Simulation summary

Q: What does r2SCAN+rVV10 give for Fm-3m ZrC(100) on I-42m Cu2WS4(001)?
A: The closest atomic contact across the interface is 2.96 Å and the interfacial dipole shift is -0.398 eV.

Task: estimate the r2SCAN+rVV10 result for RbH(100) [Fm-3m] covered by C(0001) [P63/mmc].
Answer: closest atomic contact across the interface 3.53 Å and interfacial dipole shift 0.901 eV

Task: estimate the r2SCAN+rVV10 result for P63/mmc WS2(0001) on Fd-3m Si(100).
Answer: closest atomic contact across the interface 2.41 Å and interfacial dipole shift -0.116 eV

Task: estimate the r2SCAN+rVV10 result for CdZnTe2(100) [P-4m2] [zincblende (110)] covered by Nb(100) [Im-3m], fit 3.
Answer: closest atomic contact across the interface 2.71 Å and interfacial dipole shift -0.554 eV

Q: What does r2SCAN+rVV10 give for ZnO(11-20) [P63mc] covered by LaCuO3(01-12) [R-3c]?
A: The closest atomic contact across the interface is 1.96 Å and the interfacial dipole shift is -2.10 eV.

Q: What does r2SCAN+rVV10 give for CuAlO2(01-12) [R-3m] covered by Ti2N(110) [P42/mnm], fit 2?
A: The closest atomic contact across the interface is 1.93 Å and the interfacial dipole shift is -0.183 eV.

Task: estimate the r2SCAN+rVV10 result for Pm-3n Nb3Sn(100) on I-42d SiO2(100).
Answer: closest atomic contact across the interface 1.95 Å

Q: What does r2SCAN+rVV10 give for GaAs(110) [F-43m] covered by MgAg(110) [Pm-3m]?
A: The closest atomic contact across the interface is 2.60 Å and the interfacial dipole shift is -0.410 eV.

Task: estimate the r2SCAN+rVV10 result for Cu2ZnGeSe4(101) [I-42m] covered by Nb2AlC(0001) [P63/mmc].
Answer: closest atomic contact across the interface 2.51 Å and interfacial dipole shift -0.0346 eV

Q: What does r2SCAN+rVV10 give for ZrMo2O8(001) [C2/c] covered by Co2MnGe(110) [Fm-3m]?
A: The closest atomic contact across the interface is 1.95 Å and the interfacial dipole shift is -0.680 eV.

Q: What does r2SCAN+rVV10 give for OsSi(100) [P213] covered by NiTe2(0001) [P-3m1]?
A: The closest atomic contact across the interface is 2.54 Å and the interfacial dipole shift is -0.191 eV.

Q: What does r2SCAN+rVV10 give for P-31c Ti6O(0001) on Fm-3m K2S(111)?
A: The closest atomic contact across the interface is 2.49 Å and the interfacial dipole shift is 4.10 eV.